Relaxed structures from a DFT study of Os on In's site in InP (F-43m)

They can include metastable forms and reference structures, such as a clean host or a free molecule. Learned potentials proposed many of the starting structures, and made any amorphous part.

A periodic cell (In127OsP128, charge +1), relaxed in HSE06:
256
Lattice="-11.8044 11.8044 11.8044 11.8044 -11.8044 11.8044 11.8044 11.8044 -11.8044" pbc="T T T"
In 11.777 8.885 -8.885
In 8.884 11.777 -8.885
P 7.375 7.375 -7.375
P 13.272 7.414 -7.413
P 10.331 10.332 -7.372
P 7.413 13.272 -7.413
In 5.897 5.897 -5.897
In 11.801 5.921 -5.921
In 8.847 8.847 -5.897
In 5.92 11.801 -5.921
P 7.369 4.421 -4.421
P 13.278 4.441 -4.441
P 4.421 7.369 -4.421
P 10.328 7.378 -4.426
P 7.378 10.328 -4.426
P 4.44 13.278 -4.441
In 11.804 2.959 -2.96
In 17.701 2.957 -2.957
In 8.849 5.899 -2.95
In 14.754 5.906 -2.955
In 5.898 8.849 -2.95
In 2.959 11.805 -2.959
In 5.905 14.755 -2.955
In 2.956 17.702 -2.957
In 5.896 2.944 -2.944
In 2.944 5.896 -2.944
In 11.803 8.852 -2.947
In 8.852 11.803 -2.947
P 7.382 1.476 -1.475
P 13.276 1.48 -1.48
P 19.176 1.473 -1.472
P 4.391 4.391 -1.468
P 10.329 4.428 -1.477
P 16.23 4.426 -1.476
P 1.476 7.382 -1.475
P 7.363 7.364 -1.474
P 13.281 7.376 -1.475
P 4.428 10.33 -1.477
P 10.325 10.325 -1.472
P 1.479 13.277 -1.479
P 7.376 13.281 -1.475
P 4.426 16.231 -1.476
P 1.472 19.177 -1.472
P 1.318 1.319 -1.318
Os 0 0 0
In 5.915 0.001 0
In 11.804 0 0
In 17.693 0 0
In 2.92 2.919 0.028
In 8.858 2.952 0.001
In 14.75 2.952 -0.001
In 0 5.915 0
In 5.884 5.884 0.004
In 11.804 5.902 0
In 8.845 8.845 -0.001
In 2.952 8.858 0.001
In 0 11.804 0
In 5.902 11.804 0
In 2.952 14.751 -0.001
In 0 17.694 0
P 1.319 -1.318 1.319
P -1.319 1.319 1.319
P 7.382 -1.475 1.476
P 13.276 -1.48 1.479
P 19.176 -1.473 1.473
P 4.433 1.473 1.474
P 10.332 1.48 1.48
P 16.226 1.475 1.476
P 1.473 4.433 1.473
P 7.378 4.427 1.477
P 13.278 4.428 1.477
P -1.475 7.382 1.476
P 4.426 7.378 1.476
P 10.327 7.377 1.475
P 1.479 10.332 1.479
P 7.376 10.327 1.474
P -1.48 13.277 1.48
P 4.427 13.279 1.477
P 1.475 16.226 1.476
P -1.473 19.176 1.473
In 5.896 -2.944 2.944
In 2.92 0.028 2.92
In 0.028 2.92 2.92
In 17.712 2.943 2.944
In -2.944 5.896 2.944
In 11.805 8.853 2.946
In 8.852 11.806 2.946
In 5.898 14.76 2.95
In 2.944 17.713 2.944
In 11.805 -2.959 2.959
In 17.701 -2.957 2.957
In 8.858 0.001 2.953
In 14.75 -0.002 2.952
In 5.908 2.957 2.958
In 11.804 2.959 2.96
In 2.957 5.908 2.957
In 8.854 5.906 2.955
In 14.759 5.899 2.95
In 0.001 8.858 2.952
In 5.906 8.854 2.955
In -2.959 11.805 2.959
In 2.959 11.804 2.959
In -0.001 14.751 2.952
In -2.957 17.701 2.957
P 7.369 -4.421 4.421
P 13.278 -4.441 4.441
P 4.391 -1.468 4.392
P 10.33 -1.477 4.428
P 16.23 -1.477 4.427
P 1.473 1.473 4.433
P 7.378 1.476 4.427
P 13.279 1.477 4.428
P -1.468 4.391 4.391
P 4.429 4.43 4.43
P 10.33 4.441 4.441
P 16.239 4.421 4.421
P -4.421 7.369 4.421
P 1.476 7.378 4.427
P 7.383 7.383 4.435
P 13.28 7.378 4.426
P -1.477 10.33 4.428
P 4.44 10.33 4.441
P 10.328 10.329 4.422
P -4.441 13.278 4.441
P 1.477 13.279 4.428
P 7.377 13.281 4.426
P -1.477 16.231 4.427
P 4.421 16.239 4.421
In 5.897 -5.897 5.898
In 11.801 -5.921 5.921
In 8.849 -2.951 5.899
In 14.754 -2.955 5.906
In 2.944 -2.944 5.897
In 0 0 5.915
In 5.884 0.003 5.884
In 11.804 0 5.902
In -2.944 2.944 5.896
In 2.957 2.957 5.908
In 8.855 2.955 5.906
In 14.759 2.95 5.899
In -5.898 5.897 5.897
In 0.003 5.884 5.884
In 5.907 5.907 5.908
In 11.807 5.921 5.921
In -2.951 8.849 5.899
In 2.954 8.854 5.906
In 8.86 8.861 5.908
In -5.921 11.801 5.92
In -0.001 11.804 5.902
In 5.92 11.808 5.921
In -2.955 14.755 5.906
In 2.95 14.759 5.898
P 7.375 -7.375 7.375
P 13.272 -7.414 7.414
P 4.421 -4.421 7.37
P 10.328 -4.427 7.378
P 1.475 -1.476 7.383
P 7.364 -1.474 7.364
P 13.281 -1.475 7.377
P -1.476 1.476 7.382
P 4.427 1.476 7.379
P 10.328 1.474 7.377
P -4.422 4.421 7.369
P 1.476 4.426 7.378
P 7.383 4.435 7.384
P 13.28 4.426 7.378
P -7.376 7.375 7.375
P -1.475 7.364 7.364
P 4.434 7.383 7.383
P 10.336 7.414 7.414
P -4.427 10.328 7.378
P 1.474 10.327 7.377
P 7.413 10.336 7.413
P -7.413 13.273 7.413
P -1.475 13.281 7.376
P 4.426 13.281 7.378
In 8.847 -5.898 8.848
In 5.899 -2.951 8.85
In 8.845 -0.001 8.845
In -2.951 5.899 8.85
In -5.898 8.848 8.847
In -0.001 8.845 8.845
In 11.776 -8.885 8.885
In 11.803 -2.947 8.852
In 2.952 0.001 8.858
In 11.806 2.947 8.853
In 0.001 2.952 8.858
In 5.906 2.955 8.855
In 2.955 5.906 8.854
In 8.86 5.908 8.861
In 5.908 8.861 8.861
In 11.832 8.885 8.885
In -8.885 11.777 8.884
In -2.947 11.803 8.852
In 2.946 11.806 8.852
In 8.884 11.832 8.885
P 10.331 -7.372 10.332
P 7.378 -4.427 10.329
P 4.428 -1.477 10.33
P 10.325 -1.472 10.325
P 1.479 1.479 10.332
P 7.377 1.474 10.328
P -1.478 4.428 10.33
P 4.44 4.441 10.33
P 10.329 4.422 10.329
P -4.427 7.378 10.328
P 1.474 7.377 10.327
P 7.413 7.413 10.336
P -7.372 10.332 10.332
P -1.473 10.325 10.325
P 4.421 10.329 10.329
P 10.485 10.486 10.486
In 8.885 -8.885 11.777
In 5.92 -5.921 11.802
In 2.959 -2.96 11.805
In 8.852 -2.947 11.803
In 0 0 11.804
In 5.902 0 11.805
In 8.852 2.946 11.806
In -2.96 2.959 11.805
In 2.959 2.959 11.804
In -5.922 5.921 11.801
In 0 5.902 11.804
In 5.92 5.92 11.808
In -8.885 8.886 11.777
In -2.947 8.853 11.803
In 2.946 8.852 11.805
In 8.885 8.885 11.832
P 7.413 -7.414 13.273
P 4.44 -4.441 13.278
P 1.479 -1.48 13.276
P 7.377 -1.475 13.281
P -1.48 1.48 13.276
P 4.428 1.477 13.279
P -4.442 4.441 13.278
P 1.477 4.428 13.279
P 7.378 4.426 13.281
P -7.414 7.414 13.273
P -1.475 7.377 13.281
P 4.426 7.378 13.281
In 5.906 -2.955 14.754
In 2.952 -0.002 14.751
In -0.001 2.952 14.751
In 5.898 2.95 14.759
In -2.955 5.906 14.754
In 2.95 5.898 14.759
P 4.426 -1.477 16.23
P 1.475 1.475 16.226
P -1.477 4.427 16.23
P 4.421 4.421 16.239
In 2.957 -2.957 17.701
In 0 0 17.694
In 2.943 2.944 17.712
In -2.958 2.957 17.701
P 1.472 -1.473 19.176
P -1.474 1.473 19.176

A periodic cell (In127OsP128, net moment 1 μB), relaxed in HSE06:
256
Lattice="-11.8044 11.8044 11.8044 11.8044 -11.8044 11.8044 11.8044 11.8044 -11.8044" pbc="T T T"
P 10.409 13.089 -10.41
In 11.792 8.93 -8.907
In 8.837 11.801 -8.837
P 7.375 7.378 -7.375
P 13.265 7.426 -7.42
P 10.317 10.335 -7.367
P 7.367 13.284 -7.367
In 5.901 5.9 -5.901
In 11.806 5.93 -5.928
In 8.849 8.851 -5.896
In 5.894 11.802 -5.894
In 11.8 11.803 -5.896
In 8.852 14.753 -5.9
P 7.379 4.427 -4.427
P 13.278 4.443 -4.444
P 4.421 7.368 -4.421
P 10.33 7.379 -4.425
P 7.372 10.326 -4.42
P 4.421 13.283 -4.421
In 8.854 5.901 -2.951
In 14.756 5.905 -2.956
In 2.946 5.888 -2.947
In 5.896 8.846 -2.947
In 11.805 8.855 -2.948
In 2.947 11.803 -2.948
In 8.849 11.804 -2.947
In 5.899 14.76 -2.948
In 2.949 17.718 -2.949
P 7.385 1.476 -1.478
P 19.178 1.47 -1.472
P 4.398 4.388 -1.472
P 10.331 4.427 -1.477
P 16.23 4.424 -1.479
P 1.473 7.368 -1.473
P 7.365 7.362 -1.472
P 13.282 7.377 -1.475
P 4.422 10.325 -1.473
P 10.324 10.326 -1.472
P 1.474 13.282 -1.474
P 7.373 13.282 -1.473
P 4.422 16.239 -1.474
P 1.475 19.198 -1.475
In 11.805 0.001 -0.001
In 17.7 -0.001 0.004
Os 0 0.086 -0.001
In 2.913 2.886 -0.009
In 20.696 2.886 0.008
In 8.857 2.951 0.001
In 14.752 2.951 -0.002
In 0 5.884 -0.001
In 5.883 5.878 0
In 11.805 5.902 -0.001
In 17.726 5.878 -0.001
In 2.948 8.846 0.002
In 8.844 8.845 -0.001
In 0 11.802 -0.001
In 5.898 11.803 0.001
In 2.948 14.76 0.002
In 0 17.722 0
P 1.294 -1.292 1.293
P 7.382 -1.474 1.476
P 13.276 -1.478 1.48
P 19.17 -1.47 1.487
P 4.431 1.47 1.471
P 10.332 1.479 1.481
P 16.224 1.476 1.477
P 1.468 4.394 1.467
P 7.379 4.424 1.478
P 13.278 4.427 1.476
P 19.211 4.389 1.471
P -1.472 7.368 1.472
P 4.422 7.367 1.478
P 10.327 7.377 1.474
P 16.244 7.362 1.471
P 1.479 10.327 1.479
P 7.373 10.325 1.475
P -1.473 13.282 1.473
P 4.425 13.281 1.476
P 10.323 13.283 1.472
P 1.474 16.24 1.473
P -1.474 19.198 1.474
In 5.891 -2.944 2.943
In 2.894 0.011 2.894
In -0.009 2.886 2.912
In -2.946 5.888 2.946
In 2.944 5.88 2.943
In 0.003 8.846 2.948
In 11.804 8.855 2.948
In -2.947 11.803 2.946
In 8.85 11.804 2.948
In 0.002 14.76 2.947
In -2.948 17.718 2.948
In 2.943 17.728 2.943
In 11.805 -2.959 2.96
In 17.7 -2.953 2.955
In 8.856 -0.001 2.954
In 14.751 0 2.955
In 5.901 2.949 2.951
In 17.704 2.948 2.952
In 11.802 2.96 2.962
In 8.853 5.905 2.955
In 14.755 5.901 2.95
In 5.901 8.847 2.954
In 2.959 11.802 2.958
In 5.897 14.761 2.951
P 7.368 -4.421 4.421
P 4.385 -1.463 4.384
P 10.329 -1.479 4.431
P 16.224 -1.478 4.432
P 1.472 1.47 4.431
P 7.379 1.477 4.428
P 13.277 1.477 4.431
P -1.471 4.388 4.397
P 4.429 4.424 4.428
P 10.331 4.443 4.443
P 16.23 4.427 4.426
P -4.421 7.368 4.42
P 1.479 7.367 4.421
P 7.383 7.384 4.436
P 13.279 7.379 4.424
P -1.472 10.325 4.422
P 4.441 10.329 4.44
P 10.328 10.33 4.422
P -4.42 13.283 4.42
P 1.477 13.281 4.424
P 7.376 13.281 4.425
P -1.473 16.239 4.421
P 4.419 16.245 4.418
In 5.9 -5.9 5.899
In 8.85 -2.957 5.903
In 14.751 -2.958 5.908
In 2.943 -2.944 5.89
In 5.88 0 5.879
In 11.803 -0.001 5.906
In 2.952 2.949 5.901
In 8.853 2.957 5.907
In 14.752 2.955 5.905
In -5.901 5.9 5.9
In 0.001 5.878 5.882
In 5.905 5.905 5.904
In 11.803 5.93 5.927
In -2.946 8.846 5.896
In 2.954 8.847 5.9
In 8.861 8.861 5.914
In -5.894 11.802 5.893
In 0.002 11.803 5.897
In 5.925 11.804 5.925
In -2.947 14.76 5.898
In 2.952 14.761 5.896
In 8.853 14.753 5.903
P 4.421 -4.421 7.368
P 10.326 -4.438 7.382
P 1.476 -1.474 7.381
P 7.364 -1.475 7.363
P 13.277 -1.479 7.382
P -1.478 1.476 7.384
P 4.429 1.477 7.378
P 10.328 1.477 7.38
P -4.426 4.427 7.379
P 1.478 4.424 7.378
P 7.386 4.44 7.385
P 13.278 4.434 7.382
P -7.375 7.378 7.374
P -1.472 7.362 7.364
P 4.436 7.384 7.383
P 10.345 7.426 7.419
P -4.419 10.326 7.371
P 1.476 10.325 7.372
P 7.42 10.342 7.419
P -7.366 13.284 7.366
P -1.472 13.282 7.372
P 4.426 13.281 7.375
P 7.376 16.229 7.375
In 5.904 -2.957 8.85
In 8.846 -0.002 8.845
In 0 8.845 8.844
In -5.895 8.851 8.848
In -8.836 11.801 8.836
In -2.946 11.804 8.848
In 2.949 11.804 8.849
In 0.002 14.764 8.842
In 8.861 -5.924 8.86
In 11.802 -2.958 8.856
In 2.955 -0.001 8.855
In 0.002 2.95 8.857
In 5.908 2.957 8.852
In 11.802 2.955 8.856
In -2.95 5.901 8.853
In 2.956 5.905 8.852
In 8.861 5.924 8.861
In 5.914 8.861 8.861
In 11.818 8.93 8.906
In 8.911 11.815 8.91
In -5.899 14.753 8.851
In 5.903 14.753 8.852
P 10.337 -7.41 10.336
P 7.383 -4.438 10.325
P 4.432 -1.479 10.328
P 10.325 -1.477 10.325
P 1.482 1.479 10.332
P 7.38 1.477 10.327
P -1.476 4.427 10.33
P 4.443 4.443 10.331
P 10.331 4.435 10.33
P -4.424 7.379 10.329
P 1.475 7.377 10.326
P 7.42 7.426 10.344
P -7.366 10.335 10.317
P -1.472 10.326 10.324
P 4.423 10.33 10.328
P 1.472 13.283 10.322
P -10.409 13.089 10.408
P 10.511 10.512 10.511
In 2.96 -2.959 11.804
In 8.856 -2.958 11.802
In 0 0.001 11.804
In 5.907 -0.001 11.802
In -2.962 2.96 11.806
In 2.962 2.96 11.802
In 8.857 2.955 11.802
In -5.927 5.93 11.805
In 0 5.902 11.804
In 5.927 5.93 11.802
In -8.907 8.93 11.791
In -2.948 8.855 11.805
In 2.948 8.855 11.803
In 8.907 8.93 11.817
In -5.895 11.803 11.799
P 1.48 -1.478 13.276
P 7.382 -1.479 13.276
P 4.432 1.477 13.276
P -4.443 4.443 13.277
P 1.477 4.426 13.277
P 7.383 4.434 13.277
P -7.419 7.426 13.264
P -1.475 7.377 13.281
P 4.425 7.379 13.278
In 5.908 -2.958 14.75
In 2.956 0 14.75
In -0.001 2.951 14.751
In 5.906 2.955 14.751
In -2.956 5.905 14.755
In 2.951 5.901 14.754
P 4.433 -1.478 16.223
P 1.478 1.476 16.224
P -1.478 4.424 16.23
P 4.427 4.427 16.229
P 1.472 7.362 16.243
In 2.956 -2.953 17.699
In 0.005 -0.001 17.7
In 2.953 2.948 17.703
In 0 5.878 17.725
P 1.487 -1.47 19.17
P -1.471 1.47 19.177
P 1.471 4.389 19.21
In 0.009 2.886 20.695

A periodic cell (In127OsP128, charge +1), relaxed in DD-r2SCAN (10.3% exact exchange):
256
Lattice="-11.784 11.784 11.784 11.784 -11.784 11.784 11.784 11.784 -11.784" pbc="T T T"
In 11.758 8.87 -8.87
In 8.869 11.758 -8.87
P 7.362 7.363 -7.363
P 13.25 7.4 -7.4
P 10.313 10.314 -7.36
P 7.4 13.25 -7.4
In 5.887 5.888 -5.887
In 11.78 5.911 -5.911
In 8.832 8.833 -5.887
In 5.91 11.781 -5.911
P 7.357 4.414 -4.414
P 13.255 4.433 -4.433
P 4.413 7.357 -4.414
P 10.31 7.365 -4.418
P 7.365 10.31 -4.419
P 4.433 13.256 -4.433
In 11.784 2.955 -2.955
In 17.671 2.951 -2.951
In 2.954 11.785 -2.955
In 2.951 17.671 -2.951
In 5.886 2.939 -2.939
In 2.939 5.887 -2.939
In 8.834 5.889 -2.945
In 14.729 5.895 -2.949
In 5.888 8.834 -2.945
In 11.782 8.837 -2.941
In 8.836 11.783 -2.941
In 5.895 14.729 -2.949
P 7.37 1.473 -1.473
P 13.253 1.477 -1.477
P 19.143 1.47 -1.47
P 4.383 4.384 -1.466
P 10.312 4.42 -1.475
P 16.202 4.419 -1.473
P 1.473 7.37 -1.473
P 7.35 7.351 -1.472
P 13.258 7.364 -1.472
P 4.42 10.312 -1.475
P 10.306 10.307 -1.469
P 1.477 13.253 -1.477
P 7.363 13.259 -1.472
P 4.418 16.203 -1.473
P 1.47 19.144 -1.47
P 1.316 1.316 -1.316
Os -0.001 0 0
In 5.904 0 0
In 11.783 0 0
In 17.662 0 0
In 2.914 2.914 0.026
In 8.842 2.947 0.001
In 14.724 2.947 -0.001
In -0.001 5.905 0
In 5.873 5.873 0.003
In 11.783 5.892 0
In 2.946 8.843 0.001
In 8.829 8.829 -0.001
In -0.001 11.784 0
In 5.891 11.784 0
In 2.946 14.725 -0.001
In -0.001 17.663 0
P 1.316 -1.316 1.316
P -1.317 1.316 1.316
P 7.37 -1.473 1.473
P 13.253 -1.477 1.477
P 19.143 -1.47 1.47
P 4.424 1.47 1.47
P 10.314 1.477 1.477
P 16.197 1.473 1.473
P 1.47 4.424 1.47
P 7.365 4.419 1.474
P 13.255 4.42 1.475
P -1.474 7.37 1.473
P 4.418 7.365 1.474
P 10.309 7.364 1.472
P 1.477 10.315 1.477
P 7.363 10.309 1.472
P -1.478 13.253 1.477
P 4.42 13.256 1.475
P 1.473 16.198 1.473
P -1.471 19.144 1.47
In 5.886 -2.939 2.939
In 2.914 0.026 2.914
In 8.842 0.001 2.947
In 14.724 -0.001 2.947
In 0.025 2.914 2.914
In 17.68 2.939 2.939
In -2.94 5.887 2.939
In 8.838 5.895 2.95
In 14.733 5.889 2.945
In 0.001 8.843 2.947
In 5.895 8.839 2.95
In 11.785 8.837 2.941
In 8.836 11.785 2.941
In -0.002 14.725 2.947
In 5.888 14.733 2.945
In 2.939 17.681 2.939
In 11.784 -2.955 2.955
In 17.671 -2.951 2.952
In 5.896 2.951 2.952
In 11.783 2.955 2.955
In 2.951 5.897 2.951
In -2.955 11.785 2.955
In 2.954 11.783 2.955
In -2.952 17.671 2.952
P 7.357 -4.414 4.414
P 13.255 -4.433 4.434
P 4.383 -1.466 4.384
P 10.312 -1.475 4.42
P 16.202 -1.474 4.419
P 1.47 1.47 4.424
P 7.365 1.474 4.419
P 13.255 1.475 4.42
P -1.467 4.384 4.384
P 4.421 4.421 4.421
P 10.312 4.433 4.434
P 16.21 4.414 4.414
P -4.414 7.357 4.414
P 1.473 7.365 4.419
P 7.369 7.37 4.427
P 13.257 7.365 4.419
P -1.475 10.312 4.42
P 4.433 10.312 4.434
P 10.31 10.311 4.414
P -4.434 13.256 4.434
P 1.474 13.256 4.42
P 7.365 13.258 4.419
P -1.474 16.203 4.419
P 4.413 16.211 4.414
In 5.887 -5.888 5.888
In 11.78 -5.911 5.911
In 2.939 -2.939 5.887
In 8.834 -2.945 5.889
In 14.729 -2.95 5.896
In -0.001 0 5.905
In 5.873 0.003 5.873
In 11.783 0 5.892
In -2.94 2.939 5.887
In 8.838 2.95 5.895
In 14.733 2.945 5.889
In 2.951 2.951 5.897
In -5.888 5.888 5.888
In 0.002 5.873 5.873
In 5.896 5.896 5.897
In 11.786 5.911 5.911
In -2.946 8.834 5.889
In 2.949 8.839 5.896
In 8.844 8.845 5.897
In -5.911 11.781 5.911
In -0.001 11.784 5.892
In 5.91 11.787 5.911
In -2.95 14.729 5.896
In 2.945 14.733 5.889
P 7.362 -7.363 7.363
P 13.25 -7.4 7.401
P 4.413 -4.414 7.357
P 10.31 -4.419 7.365
P 1.473 -1.473 7.37
P 7.35 -1.472 7.351
P 13.258 -1.472 7.364
P -1.474 1.473 7.37
P 4.418 1.474 7.365
P 10.309 1.472 7.364
P -4.414 4.414 7.357
P 1.473 4.419 7.365
P 7.369 4.427 7.37
P 13.257 4.419 7.365
P -7.363 7.363 7.363
P -1.472 7.351 7.351
P 4.426 7.37 7.37
P 10.317 7.4 7.401
P -4.419 10.31 7.365
P 1.471 10.309 7.364
P 7.4 10.318 7.401
P -7.401 13.25 7.401
P -1.472 13.259 7.364
P 4.418 13.258 7.365
In 8.832 -5.887 8.833
In 5.888 -2.945 8.835
In 11.782 -2.941 8.837
In 2.946 0.001 8.843
In 8.829 -0.001 8.829
In 0.001 2.947 8.843
In 5.895 2.949 8.839
In 11.784 2.941 8.837
In -2.946 5.889 8.835
In 2.949 5.895 8.839
In 8.844 5.897 8.845
In -5.888 8.833 8.833
In -0.001 8.829 8.829
In 5.896 8.845 8.845
In -2.942 11.783 8.837
In 2.94 11.785 8.837
In 11.758 -8.87 8.87
In 11.809 8.87 8.87
In -8.87 11.758 8.87
In 8.869 11.81 8.87
P 10.313 -7.36 10.314
P 7.365 -4.419 10.311
P 4.42 -1.475 10.312
P 10.306 -1.469 10.307
P 1.477 1.477 10.315
P 7.363 1.472 10.309
P -1.475 4.42 10.312
P 4.433 4.433 10.312
P 10.31 4.414 10.311
P -4.419 7.365 10.311
P 1.471 7.364 10.309
P 7.4 7.4 10.318
P -7.36 10.314 10.314
P -1.47 10.307 10.307
P 4.413 10.311 10.311
P 10.467 10.468 10.468
In 8.869 -8.87 11.759
In 5.91 -5.911 11.781
In 2.954 -2.955 11.785
In 8.836 -2.941 11.783
In -0.001 0 11.784
In 5.891 0 11.784
In 8.836 2.941 11.785
In -2.955 2.955 11.785
In 2.954 2.955 11.783
In -5.911 5.911 11.781
In -0.001 5.892 11.784
In 5.91 5.911 11.787
In -2.942 8.837 11.783
In 2.94 8.837 11.785
In -8.87 8.87 11.758
In 8.869 8.87 11.81
P 7.4 -7.4 13.25
P 4.433 -4.433 13.256
P 1.477 -1.477 13.254
P 7.363 -1.472 13.259
P -1.478 1.477 13.254
P 4.42 1.475 13.256
P -4.434 4.433 13.256
P 1.474 4.42 13.256
P 7.365 4.419 13.258
P -7.401 7.4 13.25
P -1.472 7.364 13.259
P 4.418 7.365 13.258
In 5.895 -2.949 14.729
In 2.946 -0.001 14.725
In -0.002 2.947 14.725
In 5.888 2.945 14.734
In -2.95 5.895 14.729
In 2.945 5.889 14.734
P 4.418 -1.474 16.203
P 1.473 1.473 16.198
P -1.474 4.419 16.203
P 4.413 4.414 16.211
In 2.951 -2.951 17.671
In -0.001 0 17.663
In 2.939 2.939 17.681
In -2.952 2.951 17.671
P 1.47 -1.47 19.144
P -1.471 1.47 19.144
